We ran HSE06 on Ta at a substitutional site (Ta(Si)) in silicon (Si) (charge +1, Ta relaxed off the site) (remark: from a small supercell, whose images affect the defect strongly) and found that its tantalum–silicon separation (3 closest Si atoms neighbouring Ta or its initial position) is 2.45 Å, its k_stretch(Ta–Si) for the 3 nearest Si neighbouring Ta or its starting site is 11.4 eV/Å², its 4th shortest Ta···Si contact distance among Si atoms adjacent to Ta or to its initial position is 2.76 Å and its longitudinal spring constant between tantalum and its 4th nearest silicon atom among the neighbors of its relaxed and initial positions is 3.5 eV/Å².
We ran r2SCAN on Ta substituting for C (Ta(C)) in 3C-silicon carbide [No. 216] (charge +1, Ta relaxed off the site) and found that its tantalum–silicon separation (3 closest Si atoms neighbouring Ta or its initial position) is 2.30 Å, its k_stretch(Ta–Si) for the 3 nearest Si neighbouring Ta or its starting site is 19.1 eV/Å², its tantalum–carbon separation (3 closest C atoms neighbouring Ta or its initial position) is 2.38 Å, its k_stretch(Ta–C) for the 3 nearest C neighbouring Ta or its starting site is 5.0 eV/Å², its 4th shortest Ta···Si contact distance among Si atoms adjacent to Ta or to its initial position is 2.68 Å and its longitudinal spring constant between tantalum and its 4th nearest silicon atom among the neighbors of its relaxed and initial positions is 5.3 eV/Å².